Computed values

According to r2SCAN+rVV10, the reaction Si-CH3 + HF → Si-F + CH4 of one molecule with one Si-CH3 bond in methylated silica glass (SiCOH) with three Si atoms for every two methyl groups (simulation cell Si27C18O45H54) (product geometry, one site chosen for a low TS energy (before reaction: bond length 1.83 Å, Si under attack bound to 3 O and 1 C, departing C bound to 3 H and 1 Si at 109°, 110° and 113° from the bond)) (remark: the glass is a bond-switching model) has a separation between the Si under attack and the incoming molecule's F of 1.59 Å. According to HSE06 on r2SCAN+rVV10 geometries, P21/c-phase HfO2 with 12.5% of the cation sites taken by Sc and 6.25% of the anion sites taken by F (no applied stress, one SQS realization with cell contents Hf28Sc4O60F4) (remark: not checked against measurements) has a calculated energy band gap (counting any defect levels) of 5.80 eV. According to optB88-vdW on rev-vdW-DF2 geometries, an ordered monolayer of the amine C8H19N (R-NH2 → RNH2*, R = octyl) on bare (100)-oriented copper surface (remark: not checked against measurements; a small difference, which magnifies errors; at one density or more, not every molecule is bonded to the surface) has a reaction energy per additional molecule as coverage goes from 3.94 to 4.51 nm⁻² (negative if favourable) of -1.1 eV and a reaction energy per additional molecule as coverage goes from 4.51 to 5.26 nm⁻² (negative if favourable) of -1.2 eV. At the DFT-r2SCAN level, cleavage through a sheet of Mg on Si sites in the (111) plane of Si (Fd-3m) (1.95 Mg per nm² or 1 per 4 primitive cells of the plane, neutral cell, cut between atomic planes 2.36 Å apart, with Mg on the relaxed surface after cleaving) (remark: may depend on the slab's thickness; may be a surface state) shows an ionization energy from the highest occupied level of the Mg-containing surface of 4.33 eV. According to ωB97X-D3(BJ), gaseous InMe2(SH)⁻ (doublet, anion of: dimethyl(sulfanyl)indium) has a q_Hirshfeld(In) of 0.11 e, a Hirshfeld charge per methyl ligand of -0.34 e, a hydrosulphide ligand charge (Hirshfeld) of -0.43 e, a Hirshfeld spin density on In of 0.71, a Hirshfeld spin density on each methyl ligand of 0.11 and a Hirshfeld spin population on the sulfanyl ligand of 0.08. According to r2SCAN+rVV10, a 5-atom Al cluster on bare GaN(10-10) (lowest flat-lying form) has a min. d(Al–Al), intracluster of 2.67 Å, a d_min to surface N of 1.88 Å, a net Bader charge of the cluster of 4.71 e, a ms of the cluster (Hirshfeld, net) of 0.6 μB and a cluster–support adhesion energy, E_adh (gas-phase cluster fixed in the adsorbed geometry as reference, positive for binding) of 13.16 eV. At the scalar-relativistic MP2 level, the cobalt–rhodium neutral-atom pair in isolation (most stable electronic state found within the spin-unrestricted approach) (remark: unlike r2SCAN's) shows an excess of α over β electrons at an interatomic distance of 1.5 Å of 0.00. According to ωB97M-V//ωB97X-D3(BJ), the gas-phase ion-pair formation e⁻ + PdF3 → PdF2⁺ + F⁻ + e⁻ (remark: not checked against measurements; a ground state's spin is unsure) has a thermodynamic threshold (T = 0 K) of 10.06 eV.